Within optB88-vdW//rev-vdW-DF2, the reaction Ti(C6H6)2* → Ti(cyclo[CCHCHCHCHCH])(C6H6)* + H* on Si-terminated C54-TiSi2(111) precovered with 15.4 Si per nm² (surface cell area 1.82 nm²) (remark: the same calculation in rev-vdW-DF2 missed its lab check on clean surfaces' barriers; the surface itself rearranges; the barrier may be too high, as the path starts above the reactants' lowest state; the layer is metastable; the barrier may be too low, as DFT didn't follow the whole path) is found to have an intrinsic activation energy of the surface step, from the adsorbed reactant of 0.98 eV.

Within r²SCAN+rVV10//rev-vdW-DF2, the reaction H2* → 2 H* on Al-terminated θ-CuAl2(001) (remark: the same calculation in rev-vdW-DF2 missed its lab check) is found to have an intrinsic activation energy of the surface step, from the adsorbed reactant of 0.56 eV and a TS energy vs. gas-phase reactant of 0.51 eV.

the reaction Ti(NH2)(HI)I3* → Ti(NH2)I3* + HI* on N/Ti-terminated TiN(100) was studied in rev-vdW-DF2 (remark: this method missed its lab check; a pose with a barely broken bond is lower; the path may rise further; only an estimate, as no saddle converged), where its intrinsic activation energy of the surface step, from the adsorbed reactant equals 0.00 eV.

Within RPBE//rev-vdW-DF2, the reaction NbCp(CO)4* → Nb(CO)4* + (Cp)* on Si-terminated NbSi2(10-12) (remark: the barrier may be far too high, as the path may not begin at the reactant's lowest pose; the reactant is unbound in this method, so this means little) is found to have an intrinsic activation energy of the surface step, from the adsorbed reactant of 1.07 eV.